Calculated properties

Compound  Space group  Method  Formation energy [eV per atom]
tetragonal Al1 Ni5 Sc4  #123  r²SCAN  -0.48
monoclinic Cl5 Mn1 Pb1 Rb1  #15  r2SCAN+U+rVV10  -1.64
orthorhombic As6 Nb5 Ti5  #38  r²SCAN  -0.79
trigonal Cl6 Cs1 Mn1 Mo1  #149  r2SCAN+U+rVV10  -1.65
orthorhombic Ce3 P1 S2  #71  r²SCAN  -2.19
orthorhombic Hf1 Ir1 Sc1  #62  r²SCAN  -0.87
orthorhombic Ge3 Ni1 Y2  #25  r²SCAN  -0.78
hexagonal As1 La1 Ni1  #194  r²SCAN  -1.18
monoclinic Br1 Cl1 H1 Na1  #8  r2SCAN+rVV10  -1.18
rhombohedral B1 In1 Pt3  #166  r²SCAN  -0.44
monoclinic C4H6S4  #14  r2SCAN+rVV10  0.01
Cs2SrCoF6  Fm-3m  r2SCAN+U  -3.18
AuSnTe  P3m1  r2SCAN+rVV10  -0.17
orthorhombic Au2 Ga4 Na1  #62  r²SCAN  -0.28
CeMgTeO6  P-31c  r²SCAN  -2.41
triclinic Mo2 Na1 O13 P3  #2  r2SCAN+U  -2.31
CaPb(BO3)2  R-3  r²SCAN  -2.35
Nb3V8Sb  P3m1  r²SCAN  -0.05
Ba4ZnO  Cmcm  r²SCAN  -0.96
tetragonal Ni3 Sc2 Sr1  #123  r²SCAN  -0.22
ScCo5P2  Immm  r²SCAN  -0.52
BiIn3Te4  Immm  r2SCAN+rVV10  -0.32
triclinic C16H15N3O  #2  r2SCAN+rVV10  -0.09
hexagonal Al1 La3 Mg1 Te7  #173  r2SCAN+rVV10  -1.47